Calculated properties

SmRu₂Ge₂ (space group I4/mmm) was studied in PBEsol, where its unit cell dimension a equals 4.218 angstrom, its c-axis lattice parameter equals 10.04 angstrom, its density equals 9.249 g/cm³, its mean NN distance equals 2.590 angstrom and its closest atom–atom distance equals 2.422 angstrom. Experiment gives SmRu2Ge2 (I4/mmm) a = 4.238, c = 9.953 Å (CeAl2Ga2 type).

Within r2SCAN, V₃B₂ (space group P4/mbm) is found to have a unit cell dimension a of 5.701 angstrom, a c-axis lattice parameter of 3.007 angstrom, a density of 5.928 g/cm³, a mean NN distance of 2.081 angstrom and a closest atom–atom distance of 1.786 angstrom. Experiment gives V3B2 (P4/mbm) a = 5.746, c = 3.032 Å and a density of 5.83 g/cm³ (X-ray).

Within HSE06+D3, PtOF₂ (space group Pca2₁) is found to have a unit cell dimension a of 4.907 angstrom, a lattice parameter b of 7.578 angstrom, a c-axis lattice parameter of 4.943 angstrom, a density of 8.999 g/cm³, a mean NN distance of 1.930 angstrom and a mean interlayer distance of 7.578 angstrom.

RhCo (space group C2/m) was studied in PBEsol, where its unit cell dimension a equals 8.565 angstrom, its lattice parameter b equals 2.607 angstrom, its c-axis lattice parameter equals 4.402 angstrom, its density equals 11.16 g/cm³, its mean NN distance equals 2.506 angstrom and its conventional-cell β equals 101.4 deg.